Calculated properties

* InGaZnO₄ quenched into the amorphous state at 270 K ps⁻¹, Zn atom (bonded to 3 O; 2.96 Å from the defect) at interstitial H (charge -1; as a hydroxyl; nearest metals Ga at 2.5 Å, In at 2.7 Å, Zn at 3.0 Å, In at 3.4 Å and In at 3.5 Å): LAK on r2SCAN geometries (remark: such values missed their lab check; a learned potential made the glass; it may ionize in a larger cell; metals trap two of the electrons, and in HSE06 such forms are almost never as stable as charge +1) ⁶⁷Zn quadrupolar coupling constant C_Q 50.6 MHz